Calculated properties

Task: estimate the LDA result for HgZnSeTe (R3m).
Answer: formation energy from the elements -0.29 eV/atom

Q: What does SevenNet-l3i5 (machine-learned potential) give for ScAuGe (P6_3mc, no. 186)?
A: The formation energy from the elements is -0.73 eV/atom.

Task: estimate the GGA-PBEsol result for CaCu2Sb2 (P-3m1).
Answer: formation energy from the elements -0.30 eV/atom

Q: What does GGA-PBE give for TaW2N3 (P-6m2, no. 187) (remark: doubtful: it includes the strain energy of another functional's geometry)?
A: The formation energy from the elements is -0.40 eV/atom.

Q: What does TPSS give for ordered Ta0.5Nb0.5P (P4/mmm, no. 123)?
A: The formation energy from the elements is -0.51 eV/atom.

Q: What does LDA give for shandite (Ni3Pb2S2) (remark: doubtful: it includes the strain energy of another functional's geometry)?
A: The formation energy from the elements is -0.43 eV/atom.

Q: What does PET-MAD-S 1.6 (machine-learned potential) give for PdAuSnSb (P3m1, no. 156)?
A: The formation energy from the elements is -0.27 eV/atom.

Q: What does r²SCAN give for GaBP2 (P3m1, no. 156)?
A: The formation energy from the elements is -0.19 eV/atom.

Task: estimate the LDA result for LuZnSn (F-43m, no. 216).
Answer: formation energy from the elements -0.37 eV/atom

Q: What does GGA-PBEsol give for La4Bi3Sb (Pm-3m, no. 221)?
A: The formation energy from the elements is -1.11 eV/atom.

Q: What does vdW-DF2 give for TiNbCu2 (Pmmm, no. 47)?
A: The formation energy from the elements is 0.03 eV/atom.

Task: estimate the LDA result for Ta2MoN3 (P-6m2).
Answer: formation energy from the elements -1.31 eV/atom

Task: estimate the revPBE result for TiWAlC (P-6m2, no. 187).
Answer: formation energy from the elements -0.46 eV/atom

Q: What does GGA-PBEsol give for ordered Zn0.5Hg0.5Se (P3m1, no. 156)?
A: The formation energy from the elements is -0.40 eV/atom.

Task: estimate the GGA-PBEsol result for Ca2N (R-3m).
Answer: formation energy from the elements -0.84 eV/atom

Q: What does r²SCAN give for TiAgAl2 (P-6m2, no. 187)?
A: The formation energy from the elements is -0.22 eV/atom.

Q: What does r²SCAN give for AuCuSn2 (P-3m1, no. 164)?
A: The formation energy from the elements is -0.08 eV/atom.

Q: What does GGA-PBEsol give for A15 V3Pt (Pm-3n)?
A: The formation energy from the elements is -0.47 eV/atom.

Q: What does LDA give for RuNiGe2 (P4/mmm, no. 123) (remark: doubtful: it includes the strain energy of another functional's geometry)?
A: The formation energy from the elements is -0.17 eV/atom.

Task: estimate the PET-OMAD-S (machine-learned potential) result for SrPb3Se4 (Pm-3m, no. 221).
Answer: formation energy from the elements -0.93 eV/atom

Task: estimate the r²SCAN result for HfTiWC2 (R3m).
Answer: formation energy from the elements -0.73 eV/atom

Task: estimate the GGA-PBE result for Al3PAs2 (I-4m2, no. 119).
Answer: formation energy from the elements -0.53 eV/atom

Q: What does r²SCAN give for PdRuGe (F-43m, no. 216)?
A: The formation energy from the elements is -0.16 eV/atom.

Task: estimate the GGA-PBE result for Zr2VCN2 (P3m1) (remark: doubtful: it includes the strain energy of another functional's geometry).
Answer: formation energy from the elements -1.27 eV/atom